With PET-MAD-S 1.6 (machine-learned potential), we obtain for HfTi4W (space group Cmmm) a mean atomic volume of 18.0 Å3/atom.

With PET-OMat-S (machine-learned potential), we obtain for SrMgZn2Ge2 (space group P-3m1) a mean atomic volume of 21.2 Å3/atom.

With PET-OMat-S (machine-learned potential), we obtain for C14 SmOs2 a mean atomic volume of 18.7 Å3/atom.

With WC, we obtain for Lu2SbPO8 (space group P-42m) a mean atomic volume of 11.3 Å3/atom.